Simulation summary

zinc-blende ZnS, Zn monovacancy (VZn), spin magnetic moments of 1 and 0 μB in charge states -1 and -2, respectively by DD-r²SCAN (remark: one charge is never the lowest (negative U); the carrier changes its orbital on the way; such barriers missed their lab check, and real ones can be far lower) => non-radiative hole-capture barrier by Marcus theory, starting from charge state -2 0.34 eV
quartz-type germanium dioxide, S-for-O substitution (SO), spin state with total moment 0 μB for defect charge +2 and 1 μB for defect charge +1, metastable form of the defect at charge +1 by DD-r²SCAN (remark: it has rearranged away from the named sites; the same atoms are lower as another defect; such barriers missed their lab check, and real ones can be far lower) => nonradiative electron capture barrier in the Marcus approximation, charge state +2 before capture 0.41 eV, classical hole trapping barrier from configuration-coordinate potential energy curves, defect charge +1 before capture 1.54 eV, non-radiative hole-capture barrier by Marcus theory, starting from charge state +1 0.66 eV
diamond-cubic germanium in #227, vacancy–O defect pair (V<sub>Ge</sub>–O<sub>i</sub>), spin magnetic moments of 0 and 1 μB in charge states 0 and -1, respectively by DD-r²SCAN (remark: such barriers missed their lab check, and real ones can be far lower) => nonradiative electron capture barrier in the Marcus approximation, charge state 0 before capture 0.39 eV, non-radiative hole-capture barrier by Marcus theory, starting from charge state -1 0.07 eV
zinc-blende aluminum arsenide in #216, Al monovacancy (VAl), spin magnetic moments of 3 and 2 μB in charge states 0 and -1, respectively by HISS (remark: the spin is unsure; the carrier changes its orbital on the way; such barriers missed their lab check, and real ones can be far lower) => nonradiative electron capture barrier in the Marcus approximation, charge state 0 before capture 0.88 eV, non-radiative hole-capture barrier by Marcus theory, starting from charge state -1 0.27 eV
diamond cubic silicon, In–Pt defect pair (InSi–PtSi), spin magnetic moments of 1 and 0 μB in charge states 0 and -1, respectively by HISS (remark: such barriers missed their lab check, and real ones can be far lower) => nonradiative electron capture barrier in the Marcus approximation, charge state 0 before capture 0.22 eV
monoclinic hafnium oxide in #14, N–Ta defect pair (NO–TaHf), 4-fold Hf-coordinated O site, mean distance 2.20 Å, total magnetic moment 0 μB for q = 0 and 1 μB for q = -1 by DD-r²SCAN (remark: such barriers missed their lab check, and real ones can be far lower) => nonradiative electron capture barrier in the Marcus approximation, charge state 0 before capture 0.01 eV
A-type lanthanum oxide, Sn-for-La substitution (SnLa), spin state with total moment 0 μB for defect charge -1 and 1 μB for defect charge -2, metastable form of the defect at charge -1 by DD-r²SCAN (remark: one charge is never the lowest (negative U); one vibration describes it poorly; the host also self-traps holes; from an extrapolated curve; such barriers missed their lab check, and real ones can be far lower) => non-radiative hole-capture barrier by Marcus theory, starting from charge state -2 1.89 eV
monoclinic zirconia, As-for-O substitution (AsO), 3-fold Zr-coordinated O site, mean distance 2.09 Å, total magnetic moment 0 μB for q = +7 and 1 μB for q = +6 by HISS (remark: it has rearranged away from the named sites; one charge is never the lowest (negative U); an unsure charge correction; the carrier changes its orbital on the way; one vibration describes it poorly; such barriers missed their lab check, and real ones can be far lower) => nonradiative electron capture barrier in the Marcus approximation, charge state +7 before capture 0.05 eV